formula; functional; minimum adsorbate–surface Al–Cu distance [Å]; minimum Al-Al bond length between adsorbate and surface [Å]; minimum adsorbate–surface Cl–Al distance [Å]; longest Al-C bond length in the adsorbate [Å]; max. C-C bond length (adsorbate) [Å]; internal Al-Cl bond length of the adsorbate [Å]
Al(CH3CH(CH2)CH3)2Cl adsorbed on Al/Cu-terminated θ-CuAl2(101); rev-vdW-DF2; 2.50; 3.11; 2.27; 2.00; 1.54; 2.52